DFT-r2SCAN run on LaCo₂GeP (#107) finished: mean interband ε2 from 800 to 2500 nm = 22